N12 gives the (100) face of ordered In<sub>0.4</sub>Al<sub>0.6</sub>N (C2, no. 5) (3.6 Å thick) an electron affinity of 4.0 eV.
r2SCAN gives the (010) face of CaMg<sub>2</sub>S<sub>3</sub> (Immm, no. 71) (5.4 Å thick) an electron affinity of 1.7 eV.
r2SCAN gives the (11-20) face of potassium hexafluorobromate(V) (R-3m, no. 166) (3.8 Å thick) an electron affinity of 4.5 eV.
BLYP predicts that the (10-10) face of Rb<sub>2</sub>NaP (P6<sub>3</sub>/mmc, no. 194) (13.7 Å thick) has an electron affinity of 1.1 eV.
HSE06+D3 predicts that a 2D sheet of digallium trisulfide (Cmc2<sub>1</sub>, no. 36) (2 monolayers) has an electron affinity of 4.3 eV.
HSE06 gives the (010) surface of Rb2CdZn2S4 (C2/m) (3.9 Å film) an electron affinity of 1.5 eV.
HSE06 predicts that the (110) surface of Cs2RbAsF6 (Fm-3m) (6.6 Å film) has an electron affinity of 1.0 eV.
r2SCAN predicts that a 2D sheet of Li<sub>2</sub>PdBr<sub>6</sub> (P-31m, no. 162) (2 monolayers) has an electron affinity of 5.9 eV.
WC predicts that Cl replacing S in a sheet of strontium dithionate (12.5% Cl-doped) has an electron affinity of 4.8 eV.
HISS gives a neutral O monovacancy (next to 1 U) in a sheet of uranyl metaborate (27-atom simulation cell) (remark: doubtful) an electron affinity of 4.5 eV.
HSE06 predicts that the (100) surface of Ba2YO3F (P4/nmm) (6.5 Å film) has an electron affinity of 1.0 eV.
HSE06@PBE predicts that the (010) face of Ga<sub>6</sub>PAs<sub>5</sub> (Cm, no. 8) (6.0 Å thick) has an electron affinity of 4.6 eV.